## inward diffusion of H at the Al-terminated γ-TiAl(110) surface, indices of the four-atom cell, 1.5 H atoms/nm², from its most stable site up to 2.15 Å deep to that 2.15 to 5 Å deep, no tunneling
BEEF-vdW + harmonic transition-state theory on rescaled rev-vdW-DF2 geometries and vibrations results
remark: not checked against measurements
log₁₀(k/s⁻¹) at 200 °C: 7.2
log₁₀(k/s⁻¹) at 300 °C: 8.2
log₁₀(k/s⁻¹) at 400 °C: 8.9

## inward oxygen diffusion at WSi₂(112) (tetragonal phase, Si-terminated), the most weakly bound atom of an adsorbed layer of 4.8 O atoms/nm² (4 per cell), with the others left on the surface, from its most stable site up to 2.15 Å deep to that 2.15 to 4.3 Å deep
r²SCAN+rVV10 + harmonic transition-state theory on rescaled rev-vdW-DF2 geometries and vibrations results
remark: not checked against measurements; a lower route may have been missed
log₁₀(k/s⁻¹) at 200 °C: -16.4
log₁₀(k/s⁻¹) at 300 °C: -11.2
log₁₀(k/s⁻¹) at 400 °C: -7.6

## outward hopping of atomic B at the Rh(100) facet, 1.7 B atoms/nm², from its most stable site 2.15 to 4.3 Å deep to that up to 2.15 Å deep
rev-vdW-DF2 + harmonic transition-state theory results
remark: not checked against measurements
log₁₀(k/s⁻¹) at 200 °C: -7.1
log₁₀(k/s⁻¹) at 300 °C: -3.5
log₁₀(k/s⁻¹) at 400 °C: -1.0

## outdiffusion of fluorine at the TaSi₂(101̄2) surface with Si termination, the most weakly bound atom of an adsorbed layer of 9.8 F atoms/nm² (10 per cell), with the others left on the surface, from its most stable site up to 2.15 Å deep to that on the surface
RPBE + harmonic transition-state theory on rescaled rev-vdW-DF2 geometries and vibrations results
remark: not checked against measurements; the layer reconstructs the surface, and other reconstructions may be lower; metastable, as a structure with a displaced host atom lies over 1 eV lower; the saddle leads to a state with another adatom moved
log₁₀(k/s⁻¹) at 200 °C: 11.5
log₁₀(k/s⁻¹) at 300 °C: 11.8
log₁₀(k/s⁻¹) at 400 °C: 11.9

## inward diffusion of F at the Si-terminated C49-TiSi2(021) surface, axes a < c < b, 1.2 F atoms/nm², from its most stable site up to 2.37 Å deep to that 2.37 to 4.73 Å deep
r²SCAN+rVV10 + harmonic transition-state theory on rescaled rev-vdW-DF2 geometries and vibrations results
remark: not checked against measurements; the real surface would probably be partly covered by its own adatoms; a host atom moved far off its site; metastable, as a structure with a displaced host atom lies lower; a lower route may have been missed
log₁₀(k/s⁻¹) at 200 °C: 0.9
log₁₀(k/s⁻¹) at 300 °C: 3.0
log₁₀(k/s⁻¹) at 400 °C: 4.4

## a-MgSiO₃, reaction Si-O + H2 → Si-H + H-O of one molecule with one Si-O bond, at one 1.68 Å bond picked as typical, with the attacked Si bonded to 4 O, and the leaving O to 2 Si and 1 Mg at angles of 90° and 154° to the bond
transition-state theory on r²SCAN+rVV10 results
remark: not checked against measurements; a learned potential made the glass; the search is unsure in glasses with a metal; no tunnelling or back reaction
log₁₀ k (k in s⁻¹, from the reactant complex, 400 °C): -7.4
log10 per-bond rate (s⁻¹, equilibrated with 1 bar of gas, 400 °C): -12.6
log₁₀ k (k in s⁻¹, from the reactant complex, 900 °C): 0.6
log10 per-bond rate (s⁻¹, equilibrated with 1 bar of gas, 900 °C): -4.4

## a-GeSe₂, reaction Se-Se + CH3OH → Se-OCH3 + H-Se of one molecule with one Se-Se bond, at one 2.35 Å bond picked as typical, with the attacked Se bonded to 1 Se and 1 Ge, and the leaving Se to 1 Se and 1 Ge at an angle of 97° to the bond
transition-state theory on r²SCAN+rVV10 results
remark: not checked against measurements; a learned potential made the glass; may be several orders of magnitude too high; no tunnelling or back reaction
log₁₀ k (k in s⁻¹, from the reactant complex, 25 °C): -29.1

## a-InGaZnO₄, reaction Zn-O + CH3OH → Zn-OCH3 + H-O of one molecule with one Zn-O bond, at one 1.99 Å bond picked as typical, with the attacked Zn bonded to 5 O, and the leaving O to 3 Zn and 1 Ga at angles of 101°, 105° and 132° to the bond
transition-state theory on r²SCAN+rVV10 results
remark: not checked against measurements; a learned potential made the glass; other bonds change too; the search is unsure in glasses with a metal; a higher saddle may lie on the way; no tunnelling or back reaction
log₁₀ k (k in s⁻¹, from the reactant complex, 400 °C): 10.5
log10 per-bond rate (s⁻¹, equilibrated with 1 bar of gas, 400 °C): -25.2
log₁₀ k (k in s⁻¹, from the reactant complex, 900 °C): 11.6
log10 per-bond rate (s⁻¹, equilibrated with 1 bar of gas, 900 °C): -13.2

## inward diffusion of F at the N-terminated ε-TaN(101̄1) surface, 1.2 F atoms/nm², from its most stable site on the surface to that up to 2.15 Å deep
rev-vdW-DF2 + harmonic transition-state theory results
remark: not checked against measurements; rough, as the saddle is mainly a motion of other atoms; the saddle leads to a state with a displaced host atom
log₁₀(k/s⁻¹) at 200 °C: -40.1
log₁₀(k/s⁻¹) at 300 °C: -31.0
log₁₀(k/s⁻¹) at 400 °C: -24.6

## inward diffusion of O at the Co/Si-terminated CoSi2(110) surface, 1.2 O atoms/nm², from its most stable site on the surface to that up to 2.15 Å deep
RPBE + harmonic transition-state theory on rescaled rev-vdW-DF2 geometries and vibrations results
remark: not checked against measurements; a lower route may have been missed
log₁₀(k/s⁻¹) at 200 °C: -24.2
log₁₀(k/s⁻¹) at 300 °C: -17.7
log₁₀(k/s⁻¹) at 400 °C: -13.2

## outward hopping of atomic N at the Ti(0001) facet, 1.9 N atoms/nm², from its most stable site up to 2.15 Å deep to that on the surface
r²SCAN+rVV10 + harmonic transition-state theory on rescaled rev-vdW-DF2 geometries and vibrations results
remark: the same calculation in rev-vdW-DF2 missed its lab check; magnetic, but relaxed without spin
log₁₀(k/s⁻¹) at 200 °C: 0.8
log₁₀(k/s⁻¹) at 300 °C: 3.0
log₁₀(k/s⁻¹) at 400 °C: 4.5

## F diffusion into the Mo(100) surface, 1.3 F atoms/nm², from its most stable site on the surface to that up to 2.15 Å deep
BEEF-vdW + harmonic transition-state theory on rescaled rev-vdW-DF2 geometries and vibrations results
remark: not checked against measurements
log₁₀(k/s⁻¹) at 200 °C: -48.6
log₁₀(k/s⁻¹) at 300 °C: -38.0
log₁₀(k/s⁻¹) at 400 °C: -30.6

## a-Hf₂Si₂O₅N₂, reaction Hf-O + NH3 → Hf-NH2 + H-O of one molecule with one Hf-O bond, at one 2.33 Å bond picked as typical, with the attacked Hf bonded to 5 O and 2 N, and the leaving O to 1 Si and 2 Hf at angles of 87° and 108° to the bond
transition-state theory on r²SCAN+rVV10 results
remark: not checked against measurements; a learned potential made the glass; other bonds change too; may be several orders of magnitude too high; the search is unsure in glasses with a metal; includes the molecule's move from another atom, where it may react more easily; the attacked bond doesn't fully break; no tunnelling or back reaction
log₁₀ k (k in s⁻¹, from the reactant complex, 25 °C): -9.0

## densified amorphous SiO2, reaction Si-O + NH3 → Si-NH2 + H-O of one molecule with one Si-O bond, at one 1.63 Å bond picked for a low product, with the attacked Si bonded to 4 O, and the leaving O to 2 Si at an angle of 138° to the bond
transition-state theory on r²SCAN+rVV10 results
remark: not checked against measurements; the glass is a bond-switching model; other bonds change too; may be several orders of magnitude too high; includes the molecule's move from another atom, where it may react more easily; no tunnelling or back reaction
log₁₀ k (k in s⁻¹, from the reactant complex, 25 °C): -0.3

## inward diffusion of N at the ferromagnetic Co(0001) surface, the most weakly bound atom of an adsorbed layer of 4.2 N atoms/nm² (2 per cell), with the others left on the surface, from its most stable site up to 2.15 Å deep to that 2.15 to 4.3 Å deep
r²SCAN+rVV10 + harmonic transition-state theory on rescaled rev-vdW-DF2 geometries and vibrations results
remark: not checked against measurements
log₁₀(k/s⁻¹) at 200 °C: -4.1
log₁₀(k/s⁻¹) at 300 °C: -1.1
log₁₀(k/s⁻¹) at 400 °C: 1.0

## amorphous SiOₓ with x = 1.5 (modelled as Si44O66), reaction Si-Si + H2 → Si-H + H-Si of one molecule with one Si-Si bond, at one 2.36 Å bond picked for a low transition state, with the attacked Si bonded to 2 O and 2 Si, and the leaving Si to 2 O and 2 Si at angles of 97°, 115° and 117° to the bond
transition-state theory on r²SCAN+rVV10 results
remark: not checked against measurements; the glass is a bond-switching model; other bonds change too; may be several orders of magnitude too high; the highest of 2 saddles; no tunnelling or back reaction
log₁₀ k (k in s⁻¹, from the reactant complex, 25 °C): -10.6
log10 per-bond rate (s⁻¹, equilibrated with 1 bar of gas, 25 °C): -23.5

## outward diffusion of N at the Si/Ti-terminated Ti5Si3(0001) surface, the most weakly bound atom of an adsorbed layer of 4.2 N atoms/nm² (2 per cell), with the others left on the surface, from its most stable site up to 2.15 Å deep to that on the surface
r²SCAN+rVV10 + harmonic transition-state theory on rescaled rev-vdW-DF2 geometries and vibrations results
remark: not checked against measurements; the slab may have a lower magnetic state; a whole plane shifted sideways, so it may depend on the slab's size; a lower route may have been missed; rough, as the saddle is mainly a motion of other atoms
log₁₀(k/s⁻¹) at 200 °C: -21.3
log₁₀(k/s⁻¹) at 300 °C: -15.3
log₁₀(k/s⁻¹) at 400 °C: -11.1

## hydrogenated amorphous silicon carbide (SiC:H) with 42% H (modelled as Si40C44H60), reaction Si-CH3 + HBr → Si-Br + CH4 of one molecule with one Si-CH3 bond, at one 1.86 Å bond picked as typical, with the attacked Si bonded to 4 C, and the leaving C to 3 H and 1 Si at angles of 107°, 113° and 114° to the bond
transition-state theory on r²SCAN+rVV10 results
remark: not checked against measurements; the glass is a bond-switching model; may be several orders of magnitude too high; the highest of 2 saddles; no tunnelling or back reaction
log₁₀ k (k in s⁻¹, from the reactant complex, 25 °C): -15.5
log10 per-bond rate (s⁻¹, equilibrated with 1 bar of gas, 25 °C): -25.3

## penetration of atomic fluorine into the aluminum-terminated (100) surface of NiAl, the most weakly bound atom of an adsorbed layer of 4.5 F atoms/nm² (3 per cell), with the others left on the surface, from its most stable site up to 2.15 Å deep to that 2.15 to 4.3 Å deep
RPBE + harmonic transition-state theory on rescaled rev-vdW-DF2 geometries and vibrations results
remark: not checked against measurements; metastable, as a structure with another adatom moved lies lower
log₁₀(k/s⁻¹) at 200 °C: 2.3
log₁₀(k/s⁻¹) at 300 °C: 4.1
log₁₀(k/s⁻¹) at 400 °C: 5.4

## near-surface B migration away from the bulk at Al-terminated θ-CuAl₂(001), 1.4 B atoms/nm², from its most stable site 2.15 to 5 Å deep to that up to 2.15 Å deep
r²SCAN+rVV10 + harmonic transition-state theory on rescaled rev-vdW-DF2 geometries and vibrations results
remark: not checked against measurements
log₁₀(k/s⁻¹) at 200 °C: 6.0
log₁₀(k/s⁻¹) at 300 °C: 7.2
log₁₀(k/s⁻¹) at 400 °C: 8.1

## a-Y₂Si₂O₇, reaction Y-O + NH3 → Y-NH2 + H-O of one molecule with one Y-O bond, at one 2.39 Å bond picked for a low transition state, with the attacked Y bonded to 8 O, and the leaving O to 1 Si and 2 Y at angles of 92° and 112° to the bond
transition-state theory on r²SCAN+rVV10 results
remark: not checked against measurements; a learned potential made the glass; other bonds change too; the search is unsure in glasses with a metal; no tunnelling or back reaction
log₁₀ k (k in s⁻¹, from the reactant complex, 400 °C): 9.9
log10 per-bond rate (s⁻¹, equilibrated with 1 bar of gas, 400 °C): 3.5
log₁₀ k (k in s⁻¹, from the reactant complex, 900 °C): 11.1
log10 per-bond rate (s⁻¹, equilibrated with 1 bar of gas, 900 °C): 4.1

## a-La₂Hf₂O₇, reaction Hf-O + H2 → Hf-H + H-O of one molecule with one Hf-O bond, at one 2.15 Å bond picked for a low transition state and for a low product, with the attacked Hf bonded to 6 O, and the leaving O to 2 Hf and 2 La at angles of 90°, 123° and 126° to the bond
transition-state theory on r²SCAN+rVV10 results
remark: not checked against measurements; a learned potential made the glass; other bonds change too; may be several orders of magnitude too high; the search is unsure in glasses with a metal; no tunnelling or back reaction
log₁₀ k (k in s⁻¹, from the reactant complex, 25 °C): 11.9

## hydrogen-free a-SiOC containing 9 at.% carbon (Si₄₂C₁₀O₆₄ cell), reaction Si-C + HCl → Si-Cl + H-C of one molecule with one Si-C bond, at one 1.89 Å bond picked as typical, with the attacked Si bonded to 2 O and 2 C, and the leaving C to 4 Si at angles of 82°, 112° and 120° to the bond
transition-state theory on r²SCAN+rVV10 results
remark: not checked against measurements; the glass is a bond-switching model; may be several orders of magnitude too high; no tunnelling or back reaction
log₁₀ k (k in s⁻¹, from the reactant complex, 25 °C): -41.5
log10 per-bond rate (s⁻¹, equilibrated with 1 bar of gas, 25 °C): -41.8

## outward hopping of atomic O at the Ir(100) facet, 1.7 O atoms/nm², from its most stable site up to 2.15 Å deep to that on the surface
BEEF-vdW + harmonic transition-state theory on rescaled rev-vdW-DF2 geometries and vibrations results
remark: the same calculation in rev-vdW-DF2 missed its lab check; the real surface reconstructs, unlike this one
log₁₀(k/s⁻¹) at 200 °C: 12.5
log₁₀(k/s⁻¹) at 300 °C: 12.6
log₁₀(k/s⁻¹) at 400 °C: 12.7

## S migration toward the interior of TiSi at its Si/Ti-terminated (210) facet, axes b < c < a, 1.0 S atoms/nm², from its most stable site on the surface to that up to 2.15 Å deep
BEEF-vdW + harmonic transition-state theory on rescaled rev-vdW-DF2 geometries and vibrations results
remark: not checked against measurements; the saddle leads to a state with a displaced host atom
log₁₀(k/s⁻¹) at 200 °C: -31.0
log₁₀(k/s⁻¹) at 300 °C: -23.5
log₁₀(k/s⁻¹) at 400 °C: -18.1

## a-LaAlO₃, reaction Al-O + NH3 → Al-NH2 + H-O of one molecule with one Al-O bond, at one 1.78 Å bond picked for a low transition state and for a low product, with the attacked Al bonded to 4 O, and the leaving O to 3 Al and 1 La at angles of 91°, 92° and 175° to the bond
transition-state theory on r²SCAN+rVV10 results
remark: not checked against measurements; a learned potential made the glass; other bonds change too; the search is unsure in glasses with a metal; no tunnelling or back reaction
log₁₀ k (k in s⁻¹, from the reactant complex, 400 °C): 7.4
log10 per-bond rate (s⁻¹, equilibrated with 1 bar of gas, 400 °C): 4.5
log₁₀ k (k in s⁻¹, from the reactant complex, 900 °C): 9.9
log10 per-bond rate (s⁻¹, equilibrated with 1 bar of gas, 900 °C): 4.5

## Si₂₇C₁₈O₄₅H₅₄ model of porous organosilicate glass (SiCOH) with two methyls for every three silicon atoms, reaction Si-O + CH3OH → Si-OCH3 + H-O of one molecule with one Si-O bond, at one 1.62 Å bond picked as typical, with the attacked Si bonded to 3 O and 1 C, and the leaving O to 2 Si at an angle of 139° to the bond
transition-state theory on r²SCAN+rVV10 results
remark: not checked against measurements; the glass is a bond-switching model; may be several orders of magnitude too high; no tunnelling or back reaction
log₁₀ k (k in s⁻¹, from the reactant complex, 25 °C): -20.1
log10 per-bond rate (s⁻¹, equilibrated with 1 bar of gas, 25 °C): -21.2

## a-TiSi₂O₆, reaction Si-O + NH3 → Si-NH2 + H-O of one molecule with one Si-O bond, at one 1.61 Å bond picked for a low product, with the attacked Si bonded to 4 O, and the leaving O to 1 Si and 1 Ti at an angle of 159° to the bond
transition-state theory on r²SCAN+rVV10 results
remark: not checked against measurements; a learned potential made the glass; other bonds change too; may be several orders of magnitude too high; the search is unsure in glasses with a metal; the highest of 3 saddles; rough, as the saddle's unstable mode wasn't resolved; no tunnelling or back reaction
log₁₀ k (k in s⁻¹, from the reactant complex, 25 °C): 3.5

## gas-phase reaction CH3CH2NH2 → C2H4 + NH3
transition-state theory on PBE0-D3(BJ) with Lindemann falloff results
remark: the same calculation in ωB97M-V missed its lab check on main-group rates
common logarithm of the gas-phase rate coefficient in s⁻¹ at 300 °C, N₂ pressure 100 Pa: -11.8

## a-SrTiO₃, reaction Ti-O + NH3 → Ti-NH2 + H-O of one molecule with one Ti-O bond, at one 1.92 Å bond picked as typical, with the attacked Ti bonded to 5 O, and the leaving O to 3 Ti and 2 Sr at angles of 84°, 92°, 102° and 114° to the bond
transition-state theory on r²SCAN+rVV10 results
remark: not checked against measurements; a learned potential made the glass; other bonds change too; may be several orders of magnitude too high; the search is unsure in glasses with a metal; includes the molecule's move from another atom, where it may react more easily; the attacked bond doesn't fully break; no tunnelling or back reaction
log₁₀ k (k in s⁻¹, from the reactant complex, 25 °C): -4.1

## a-GeO₂, reaction Ge-O + HCl → Ge-Cl + H-O of one molecule with one Ge-O bond, at one 1.74 Å bond picked for a low product, with the attacked Ge bonded to 4 O, and the leaving O to 2 Ge at an angle of 136° to the bond
transition-state theory on r²SCAN+rVV10 results
remark: not checked against measurements; a learned potential made the glass; may be several orders of magnitude too high; the attacked bond doesn't fully break; no tunnelling or back reaction
log₁₀ k (k in s⁻¹, from the reactant complex, 25 °C): 1.3
log10 per-bond rate (s⁻¹, equilibrated with 1 bar of gas, 25 °C): 1.3

## outward hopping of atomic N at the Ru(101̄1) facet, 1.5 N atoms/nm², from its most stable site 2.15 to 4.3 Å deep to that up to 2.15 Å deep
RPBE + harmonic transition-state theory on rescaled rev-vdW-DF2 geometries and vibrations results
remark: the same calculation in rev-vdW-DF2 missed its lab check
log₁₀(k/s⁻¹) at 200 °C: 1.1
log₁₀(k/s⁻¹) at 300 °C: 3.2
log₁₀(k/s⁻¹) at 400 °C: 4.6